- AlTi2N (P63/mmc), O bound to the N vacancy: PBEsol on rescaled r2SCAN geometries (remark: not checked against measurements) log10 of the vacancies per host atom needed to trap half of the O (100 °C) -35.0, log10 of the vacancies per host atom needed to trap half of the O (400 °C) -19.7, log10 of the vacancies per host atom needed to trap half of the O (800 °C) -12.5
- molybdenum mononitride (Pnma), O bound to the N vacancy: r2SCAN (remark: not checked against measurements; the lowest interstitial has a host atom off its site, which may take a high barrier to reach; in the undisturbed crystal it would dissolve less, bind to vacancies much more strongly and perhaps move faster) log10 of the vacancies per host atom needed to trap half of the O (100 °C) -59.5, log10 of the vacancies per host atom needed to trap half of the O (400 °C) -33.0, log10 of the vacancies per host atom needed to trap half of the O (800 °C) -20.7
- nickel disilicide (Fm-3m), O bound to the Si vacancy: r2SCAN (remark: not checked against measurements) log10 of the vacancies per host atom needed to trap half of the O (100 °C) -3.9, log10 of the vacancies per host atom needed to trap half of the O (400 °C) -2.4, log10 of the vacancies per host atom needed to trap half of the O (800 °C) -1.7